First-principles data

| crystal | space group | functional | formation enthalpy [eV atom⁻¹] |
|---|---|---|---|
| TcIrAl2 | Fm-3m | r2SCAN meta-GGA | -0.7 |
| Na13C4F12 | #123 | r2SCAN meta-GGA | -2.3 |